Compound	Space group	Case	Theory	Remark	Result	experimental value
cubic O3Sc2	-	Al–vacancy complex (AlSc–VSc)	r2SCAN	-	(3-/0) CTL above the VBM 1.16 eV	-
15R-CSi	-	B atom occupying a Si lattice site (BSi), Wyckoff site 3a, (x, y, z) = (0, 0, 0.53), atomic chemical potentials minimizing the defect formation energy	r2SCAN with HSE06 band edges	further charges may be stable	E_f(q = 0, EF = E_VBM) 2.50 eV; E_f(q = -1, EF = E_VBM) 2.97 eV	-
strontium calcium phosphide Sr2CaP2	No. 72	native Ca interstitial (Ca_i)	r2SCAN+rVV10 with HSE06 band edges	further charges may be stable	(1+/2+) CTL above the VBM 1.78 eV; (1+/2+) CTL below the CBM 0.18 eV; (0/1+) CTL above the VBM 1.84 eV; (0/1+) CTL below the CBM 0.12 eV	-
Sc2PdAg	P4/mmm	(102) surface, ending in Sc2PdAg over Sc2PdAg	r2SCAN	-	γ_surf 1.22 J m-2	-
mercury cadmium telluride HgCdTe2	No. 115	Cd_Hg–Hg_Cd double antisite, charge: 0	r2SCAN+rVV10	-	formation energy of a close antisite pair -0.01 eV	-
copper hafnium selenide Cu2HfSe3	No. 12	Cu-on-Hf antisite (CuHf), in the growth environment that most promotes this defect	r2SCAN with HSE06 band edges	further charges may be stable	E_f(q = -2, EF = E_VBM) 2.29 eV; E_f(q = -3, EF = E_VBM) 3.65 eV	-
GdxY1−xTaO4 (x = 0.75)	No. 15	randomly mixed alloy	r2SCAN	-	mean absolute spin magnetic moment within Gd atomic spheres 6.87 μ_B	-
O9Si3SnSr	No. 188	Sb atom occupying a Sn lattice site (SbSn)	r2SCAN with HSE06 band edges	-	PL FWHM (300 K, hole capture, initial charge -1) 0.81 eV	-
barium copper indium sulfide BaCu3InS4	No. 40	(110) slab, outermost layer 3 S, subsurface CuS, from the bulk band edges	HSE06	-	electron affinity 3.42 eV	-
mercury zinc telluride HgZnTe2	No. 26	(100) slab, outermost layer ZnTe, subsurface HgTe, from the bulk band edges	r2SCAN+rVV10	-	electron affinity 4.54 eV	-
NaOH·H2O	No. 61	-	HSE06	-	calculated monolayer bandgap Eg 5.83 eV	-
magnesium zinc telluride MgZn2Te3	No. 9	(33-1) slab, outermost layer MgZn2Te3, subsurface MgZn2Te3	r2SCAN+rVV10	-	average surface energy 0.44 J m-2; mean tensile surface stress averaged over in-plane directions 0.2 N/m	-
Sc2RuAg3	P4/mmm	(001) surface, ending in half a plane of Ag over Ag and Sc	r2SCAN	-	direction-averaged surface stress (tensile positive) 1.3 N/m	-
zinc blende SZn	-	Fe atom occupying a Zn lattice site (FeZn), in the growth environment that most promotes this defect	r2SCAN with HSE06 band edges	-	E_f(q = +1, EF = E_VBM) -0.83 eV; E_f(q = 0, EF = E_VBM) 0.26 eV; E_f(q = -1, EF = E_VBM) 3.14 eV	-
rubidium platinum arsenide Rb2PtAs2	No. 63	(010) slab, outermost layer Rb, subsurface 2 As, from the bulk band edges	HSE06	The ionisation energy lies outside the usual range, so it may be wrong	ionisation energy 1.84 eV	-
stannite-type Cu2HgSiTe4	-	Sm atom occupying a Hg lattice site (SmHg)	r2SCAN+rVV10 with HSE06 band edges	4f levels left out	(0/1+) CTL above the VBM 0.84 eV; (0/1+) CTL below the CBM 0.01 eV	-
Li2MgSi	P-43m	interstitial Li	r2SCAN with HSE06 band edges	-	(0/1+) CTL above the VBM 0.48 eV; (0/1+) CTL below the CBM 0.02 eV	-
HP3-S2Si	-	S vacancy (VS)	r2SCAN with HSE06 band edges	-	ZPL position for hole capture by a center of charge -1 3.37 eV; structural relaxation energy after a defect of charge -1 captures a hole 0.76 eV; average phonon energy ⟨ħω⟩ for hole trapping at a defect of charge -1 31 meV; lower limit on the Huang–Rhys factor for hole capture by a center of charge -1 24.5; ΔEb (classical, nonradiative hole capture, q = -1) 2.26 eV; emission peak energy for radiative hole capture in charge state -1 2.62 eV	-
YbPdPb	P-62m	(11-20) surface, ending in 2 Pd (out of 3 Pd) over Yb	r2SCAN	-	electron work function 3.75 eV	-
Te-I	-	(10-11) slab, outermost layer Te, subsurface Te and Te, from the bulk band edges	r2SCAN+rVV10	-	ionisation energy 5.02 eV	Te (P3121): ionisation energy 4.9 eV (photoemission threshold)
Cu3As0.625Sb0.375Se4	No. 121	randomly mixed alloy	r2SCAN	-	average volume per atom 21.9 Å³/atom	-
cubic perovskite CaCsF3	No. 221	Cs vacancy (VCs)	r2SCAN with HSE06 band edges	further charges may be stable	(1-/0) CTL above the VBM 1.95 eV; (1-/0) CTL below the CBM 7.29 eV	-
BaY2Te4	Pnma	interstitial H	HSE06	-	(1-/1+) CTL above the VBM 0.74 eV; (1-/1+) CTL below the CBM 0.67 eV	-
CF2La2	No. 164	(01-11) slab, outermost layer F, subsurface La	r2SCAN	-	vertical relaxation of surface fluorine (negative towards the centre of the slab) 0.04 Å	-